Task: estimate the r2SCAN result for Ge substituting for As in Sc3AsS2 (C2/m) (1 in 5).
Answer: ΔE_sub 1.11 eV

Task: estimate the r2SCAN result for substitutional iridium on the palladium site (Ir(Pd)) in SrPdPO₅ (No. 15) (sublattice concentration 1/4).
Answer: average DOS within approximately ±0.4 eV of the Fermi level 0.083 states/eV per atom and electron spin polarization in an energy window around E_F -7.76 %

Q: What does r2SCAN give for substitutional germanium on the antimony site (Ge(Sb)) (site 1 of 2) in In₂AsSb (No. 1) (sublattice concentration 1/8)?
A: The ΔE_sub is 0.98 eV.

Task: estimate the PBEsol+D3(BJ) result for Al₅Ga₃Ge₄O₂₀ (No. 1).
Answer: conduction-band effective mass 0.36 m_e

Q: What does rev-vdW-DF2 give for a slab cut parallel to the (100) plane of Mg₄PdAl (thickness t ≈ 10 Å)?
A: The work function φ is 3.67 eV.

Task: estimate the PET-OMat-S (machine-learned potential) result for MnCo₅(101) (No. 123) (7.1 Å thick layer).
Answer: E_surf 2.54 J/m2

Q: What does r2SCAN give for substitutional tantalum on the tin site (Ta(Sn)) in Cu3Au-type Ni₃Sn (sublattice concentration 1/8)?
A: The ΔE_sub is -1.03 eV.

Task: estimate the HISS result for Te substituting for W (6-fold site) in La2W2O9 (P-1) (1 in 4).
Answer: calculated largest spacing between adjacent energy levels near the Fermi level 5.413 eV and calculated highest occupied to lowest unoccupied eigenvalue gap 5.413 eV